Simulation summary

C12H10Br3N3O2 (P-1) / r2SCAN+rVV10 / me* (6° from [1−1−1]) 1.6 m_e / electron mass 7° off the a-axis 14 m_e / me* (10° from [01−1]) 45 m_e
barium selenite (BaSeO3) (P2_1/m) / DFT (r2SCAN) / me* at 5° from the (100) plane normal 1.1 m_e / effective electron mass in the b direction 1.4 m_e / effective electron mass at 5° to the c direction 2.2 m_e
Ba3InB9O18 (P63/m) / DFT (r2SCAN) / in-plane (ab) electron effective mass 0.77 m_e / effective mass of electrons along the crystallographic c axis 0.51 m_e
Ca2SI2 (R-3m) / r2SCAN+rVV10 / in-plane (ab) electron effective mass 0.56 m_e / effective mass of electrons along the crystallographic c axis 7.8 m_e
Na2SiS3 (P2_1/c) / DFT (r2SCAN) / me* (7° from c*) 0.71 m_e / electron mass 7° off the a-axis 1.8 m_e / effective electron mass in the b direction 2.9 m_e
Rb4La3UTe8 (R-3m) / r2SCAN+rVV10 / in-plane (ab) electron effective mass 0.59 m_e / effective mass of electrons along the crystallographic c axis 0.81 m_e
Ag2Ni2TeO6 (C2/m) / r2SCAN+U / me* (8° from c*) 0.29 m_e / effective electron mass in the b direction 0.31 m_e / electron mass 8° off the a-axis 0.38 m_e
HgMnPoO6 (P312) / DFT (r2SCAN) / in-plane (ab) electron effective mass 0.33 m_e / effective mass of electrons along the crystallographic c axis 0.39 m_e